Simulation summary

Formula  Space group  System  Theory  Defect formation energy [eV]
ordered BaIn0.5Ga1.5  Fmmm  neutral In-on-Ga antisite defect (site 1 of 2), 24 atoms per supercell, pure elements as reference  r2SCAN meta-GGA  0.06